K3ScH4F2 in #2 by LDA (remark: doubtful: it includes the strain energy of another functional's geometry) => mixing enthalpy with respect to C2/m K3ScF6 and C2/m K3ScH6 -4.120 meV/atom